Simulation summary

crystal; space group; system; theory; remark; result; expt.
cubic FeAl3La4O12; No. 229; -; GGA-PBE; -; net moment 0.05 μB per atom; -
cubic Ru; No. 225; -; DFT-LDA; -; density of states within about 0.4 eV of the Fermi level 1.060 states/eV per atom; -
monoclinic Si5GeN8; No. 6; neutral vacancy on the N sublattice (site 7 of 8), 42-atom cell, chemical potentials of the pure elements; r²SCAN+rVV10; doubtful: it includes the strain energy of another functional's geometry; defect formation energy 6.18 eV; -
monoclinic SnHf3Se2S6; No. 12; -; PBE+D3(BJ); -; bulk modulus 37 GPa; -
Ni; Fm-3m; (001) surface, 13.9 Å film; GGA-PBEsol; -; work function 5.05 eV; work function 5.22 eV ((001) face)
monoclinic In3PAsSb(010); No. 8; 6.5-Å-thick slab; SCAN; -; electron affinity 4.44 eV; -
zinc-blende SiGe(110); No. 216; 5.9 Å thick hydrogen-passivated film; GGA-PBEsol; -; "distance between the film's outermost nuclei other than H 3.862 Å; shortest distance between two atoms other than H 2.382 Å"; -
rhombohedral AlScO3(11-20); No. 161; 10.2-Å-thick slab; GGA-PBE; -; "mean distance to the nearest neighbour 1.903 Å; distance between the film's outermost nuclei 9.283 Å; shortest distance between two atoms 1.822 Å"; -
orthorhombic In2TeS(100); No. 31; 6.3-Å-thick slab; GGA-PBEsol; -; surface energy 0.51 J/m²; -
Ru2Al3; I4/mmm; (001) surface, 7.1 Å film; MACE-MPA-0 (machine-learned potential); -; surface energy 1.45 J/m²; -
full-Heusler FeCo2Si(110); -; 7.8-Å-thick slab; GGA-PBEsol; -; "mean distance to the nearest neighbour 2.363 Å; distance between the film's outermost nuclei 6.002 Å; shortest distance between two atoms 2.317 Å"; -
tetragonal B2Te5; No. 87; Zn-on-B substitution, x_Zn = 12.5%; GGA-PBE; -; "lattice constant a 7.924 Å; lattice constant c 6.298 Å; mean distance from the doped site to its 4 nearest neighbours 2.625 Å; change in volume per atom 0.720 %"; -